Computed values

- K₂MnS₂ [Ibam]: r2SCAN+rVV10 ΔH_f -1.35 eV/atom
- AlKTe₂ [I4/mcm]: B3LYP (remark: without LO-TO splitting) highest optical phonon frequency at Γ 340 cm-1
- LaPdZnSi2 [I-4m2], (101) surface: r²SCAN specific surface energy 1.44 J/m^2
- corundum-type Mg₄O₉Ta₂ [P-3c1]: HSE calculated band gap 5.98 eV
- InSc [P4/mmm]: r²SCAN ΔH_f -0.56 eV/atom
- P₂Rb₅Sb₂ [C2/m]: r²SCAN incompressibility 14 GPa
- antifluorite Li₂O: HSE static dielectric constant 7.2 [measured: static permittivity = 8.8 (polycrystal, 298 K)]
- RhS₆Ti₃ [R-3], (11-20)-oriented surface: r²SCAN work function Φ 5.42 eV